cleavage of chlorine from surface-bound Al(CH3)BrCl, with Al(CH3)Br and Cl both staying adsorbed, on Al3Ta(110) terminated by aluminum by rev-vdW-DF2 (remark: this method puts whole depositions too far uphill) -> reaction energy (each species adsorbed separately) 0.46 eV
reaction RhCl(CO)2* + AlCl3* → AlCl4* + Rh(CO)2* on the Al/Rh-terminated RhAl(110) surface by RPBE//rev-vdW-DF2 (remark: this method puts whole depositions too far uphill) -> reaction energy (each species adsorbed separately) -0.45 eV
the reaction SiF2N(CH3)2* → SiFN(CH3)2* + F* on Ni-terminated δ-Ni2Si(100) (axes b < a < c) by RPBE//rev-vdW-DF2 (remark: not checked against measurements) -> reaction energy (each species adsorbed separately) 0.74 eV
GaN (10-10) surface, otherwise clean, reaction CH3* + H* → CH4(g) (recombinative desorption) at two top atoms that surface each other across a trough (Ga-CH3 and N-H), surface cell area 1.32 nm² by rev-vdW-DF2//r2SCAN+rVV10 (remark: not checked against measurements) -> reaction energy (to the separated products) 0.97 eV, reaction energy (to the adsorbed products, before desorption) 0.78 eV, desorption energy of the gaseous product 0.19 eV
decomposition of adsorbed CCHCHC(C)CHC to adsorbed CCHCHCCHC and adsorbed atomic carbon on the Ru(0001) surface by r2SCAN+rVV10//rev-vdW-DF2 (remark: not checked against measurements) -> reaction energy (each species adsorbed separately) -0.28 eV
the reaction BCl3* → BCl2* + Cl* on Ir(111) by rev-vdW-DF2 (remark: not checked against measurements) -> reaction energy (each species adsorbed separately) -0.53 eV
Mo(110) with 3.6×10¹⁴ cm⁻² I adsorbed on the terrace, etch step *MoI + *I → MoI2(g) (the Mo is an adatom, and takes I from the terrace), surface unit cell of 1.12 nm² by r2SCAN+rVV10 (remark: not checked against measurements; other bonds change too) -> reaction energy (to the adsorbed products, before desorption) 0.02 eV
O atom transfer from adsorbed cyclo[C(CH2CH3)(O)CHCHCHCH] to the Co(0001) surface to leave adsorbed EtCp by rev-vdW-DF2 (remark: not checked against measurements) -> reaction energy (each species adsorbed separately) -1.04 eV
SiH3N(CH3)2* → N(CH3)2* + SiH3* on Si-terminated Mo3Si(110) by r2SCAN+rVV10//rev-vdW-DF2 (remark: not checked against measurements) -> reaction energy (each species adsorbed separately) 0.49 eV
cleavage of hydrogen from surface-bound CH4, with CH3 and H both staying adsorbed, on NiSi2(111) terminated by silicon by r2SCAN+rVV10//rev-vdW-DF2 (remark: not checked against measurements) -> reaction energy (each species adsorbed separately) -0.65 eV
Re(0001) with 8.6×10¹⁴ cm⁻² O adsorbed on the terrace, etch step *ReO2 + *O → ReO3(g) (the Re is an adatom, and takes O from the terrace), surface unit cell of 1.05 nm² by RPBE//r2SCAN+rVV10 (remark: not checked against measurements; the open-shell product is less sure) -> reaction energy (to the separated products) 2.81 eV, desorption energy of the gaseous product 2.57 eV, desorption energy of the gaseous product (from its lowest adsorbed form found) 2.67 eV
clean Cu(111) surface, reaction C4H9S* → C4H9* + S* at a full inhibitor layer of butanethiol (bound by BuSH → C4H9S* + ½ H2; 6.1 per nm²), 1.48 nm² surface unit cell by optB88-vdW//r2SCAN+rVV10 (remark: r2SCAN+rVV10 missed its lab check on layers' densities and losses; the products may lie far above their lowest places) -> reaction energy (to the adsorbed products) 1.25 eV
decomposition of surface-bound CH3NHCCH2 to surface-bound CH2CNHCH2 and hydrogen adatom on Rh(111) by r2SCAN+rVV10//rev-vdW-DF2 (remark: not checked against measurements; the slab's lower magnetic state isn't used) -> reaction energy (each species adsorbed separately) -0.17 eV
hydroxylated monoclinic ZrO2(-111), with 4.5 bridging OH per nm², reaction O-H* + MoO2Br2 → O-MoO2Br* + HBr, 1.33 nm² cell by r2SCAN+rVV10 (remark: not checked against measurements) -> reaction energy (from the separated reactants to the adsorbed products) -2.24 eV, reaction energy (from the separated reactants to the separated products) -1.84 eV, desorption energy of the gaseous product 0.40 eV
CH2NH* → CH2N* + H* on the Si-terminated (10-11) surface of hexagonal MoSi2 by RPBE//rev-vdW-DF2 (remark: not checked against measurements) -> reaction energy (each species adsorbed separately) 0.37 eV
the reaction SiHI* → SiI* + H* on Si-terminated C49-TiSi2(021) (axes a < c < b) by rev-vdW-DF2 (remark: not checked against measurements) -> reaction energy (each species adsorbed separately) -0.48 eV